DFT results

In5As3Sb2(100) (I-4m2, #119), 6.7 Å film; DFT-LDA (remark: doubtful: it includes the strain energy of another functional's geometry); surface formation energy 0.6 J/m^2